Simulation summary

ωB97X-D3(BJ) run on the transition state of the gas-phase protolysis IrCl3 + HN(CH3)2 → Ir(N(CH3)2)Cl2 + HCl, triplet path finished: magnitude of the imaginary frequency = 447 cm-1, total Hirshfeld charge on the first reactant's atoms = -0.15 e, net spin population on the first reactant's atoms = 1.69
ωB97X-D3(BJ) run on gas-phase ligand-exchange TS for SiH(OCH₃)₃ + AlH₃ → SiH₂(OCH₃)₂ + AlH₂(CH₃O), on the singlet potential energy surface finished: magnitude of the imaginary frequency = 75 cm-1, Si-Al distance (additional bond between the two reactants) = 2.85 Å, Si-Al Mayer bond order (additional bond between the two reactants) = 0.16, total Hirshfeld charge on the first reactant's atoms = -0.03 e
ωB97X-D3(BJ) run on transition state of the gas-phase oxidative addition Ru(Me-amd)2(CO) + CH3CH2I → Ru(Me-amd)2(C2H5)I(CO), singlet path; Me-amd: N,N'-dimethylacetamidinate finished: magnitude of the imaginary frequency = 332 cm-1, total Hirshfeld charge on the first reactant's atoms = 0.02 e
ωB97X-D3(BJ) run on transition state of the gas-phase abstraction Ru(CH2CHCH2)2(cod) + OH → Ru(cyclo[CH2CH2CHCHCH2CHCHCH])(CH2CHCH2)2 + H2O, doublet path; cod: 1,5-cyclooctadiene finished: magnitude of the imaginary frequency = 136 cm-1, total Hirshfeld charge on the first reactant's atoms = 0.05 e, net spin population on the first reactant's atoms = 0.19
ωB97X-D3(BJ) run on gas-phase ligand-exchange TS for GaH(CH₃)₂ + SiH₄ → GaH₂(CH₃) + SiH₃CH₃, on the singlet potential energy surface finished: magnitude of the imaginary frequency = 422 cm-1, Ga-Si distance (additional bond between the two reactants) = 2.62 Å, Ga-Si Mayer bond order (additional bond between the two reactants) = 0.32, total Hirshfeld charge on the first reactant's atoms = 0.04 e
B3LYP-D4/C-PCM run on TS1 for Al–N cleavage by H₃PO₄ in the AlN cluster model Al(OH)₂(H₂O)-NHAl(OH)₂(H₂O) in aqueous solution, 3 further explicit waters, etchant at 1 mol/L, a path on which the metal first binds the new group; at this point: Al-O forms finished: magnitude of the imaginary frequency = 97 cm-1
ωB97X-D3(BJ) run on transition state for conversion of NiCl₂ and HBr into NiBrCl and HCl by homogeneous vapor-phase protonolysis, reaction in the triplet state finished: magnitude of the imaginary frequency = 576 cm-1, total Hirshfeld charge on the first reactant's atoms = -0.03 e, net spin population on the first reactant's atoms = 1.91